Simulation summary

Q: What does r2SCAN give for Ca6Ir2Ge (I4/mcm)?
A: The largest atomic moment is 0.15 μB, the magnetisation is 0.05 T, the size of the spin polarisation at Fermi level is 3 % and the lead of parallel spins over the best other order is 33 meV per magnetic atom.

Q: What does r2SCAN+U give for NiPd2F6 (P-31m)?
A: The magnetic moment is 0.2 μB per atom.

Q: What does r2SCAN give for SmRh2Ga7 (I4/mmm)?
A: The volume is 18 Å³ per atom.

Q: What does r2SCAN+rVV10 give for HfTaSi3Cl (Cmcm)?
A: The magnetic moment is 0.0 μB per atom.

In the lab, ZnTe (cubic ZnS type, F-43m) shows a bulk modulus of 51 GPa (mean cation polyhedral modulus, equals crystal's by symmetry).
Q: What does r2SCAN+rVV10 give for wurtzite ZnTe?
A: The bulk modulus is 52 GPa.

Task: estimate the r2SCAN+rVV10 result for CsInSn2Te6 (P-31m).
Answer: formation energy -0.4 eV per atom

Q: What does r2SCAN+rVV10 give for CsLiTiS3 (Cmcm)?
A: The magnetic moment is 0.0 μB per atom.

Task: estimate the r2SCAN result for Sr2La2Fe4O11 (Amm2).
Answer: formation energy -2.6 eV per atom

Task: estimate the PBE result for BeBON (P3m1).
Answer: shear modulus 235 GPa and Young's modulus 551 GPa

Task: estimate the r2SCAN result for PbNbSe3 (Pma2).
Answer: formation energy -0.8 eV per atom

Task: estimate the PBE result for LaWC (P4/nmm).
Answer: formation energy 0.2 eV per atom

Q: What does LDA against the same mixture give for NaAgTiF6 (P-31c) (compare: mixture)?
A: The energy in LDA above the mixture of its competing phases is 36 meV per atom.

Q: What does r2SCANh give for BaPa2O6 (Pnma)?
A: The computed band gap is 4.4 eV.

Task: estimate the r2SCAN result for AgRuF7 (Cm).
Answer: magnetic moment 0.0 μB per atom

Task: estimate the r2SCAN result for EuRhC2 (Amm2) (remark: the magnetic order is undecided).
Answer: magnetic moment 0.0 μB per atom

Task: estimate the HSE06 result for RbScTe2 (R-3m).
Answer: computed least direct gap 2.28 eV

Task: estimate the PBEsol+DMFT at 600 K with no U on the anions, paramagnetic result for Cs2Ag2CrS4 (Ibam) (double counting: following, kelvin: 600).
Answer: paramagnet's largest lasting local moment along one axis by DMFT 2.1 μB and largest instantaneous local moment along one axis by DMFT 2.54 μB

Task: estimate the r2SCAN+U result for Ni2Mn3O8 (P63mc) (remark: the magnetic order is undecided).
Answer: magnetic moment 0.0 μB per atom

Q: What does r2SCAN give for La3Y3FeSb2 (P-62m)?
A: The formation energy is -0.7 eV per atom.

Q: What does r2SCAN give for CsTaCl6 (F-43m)?
A: The computed band gap is 3.2 eV.

Task: estimate the PBE result for NiSn2 (Pa-3).
Answer: volume 21 Å³ per atom

Task: estimate the PBE with spin-orbit coupling in second variation result for Na3Li2Mn6P6 (Cmm2).
Answer: anisotropy constant K in PBE 0.62 MJ/m³, anisotropy energy per magnetic atom in PBE 0.201 meV and orbital moment of the most magnetic atom in PBE 0.007 μB

Task: estimate the HSE06 result for Rb2HfO3 (C2/m).
Answer: computed band gap 4.9 eV

Task: estimate the PBE result for CuMn2InSe4 (P42/nmc).
Answer: computed band gap 0.9 eV